Simulation summary

compound, system, theory, remark, impurity segregation energy with respect to the substitutional position in bulk Rh (negative = attractive) [eV]
Co at the Σ5 (001) twist GB in fcc Rh, "solute on the Rh site 1.1 Å away from the interface plane, boundary area of 0.72 nm² per solute atom", r2SCAN, this method missed its lab check, -0.12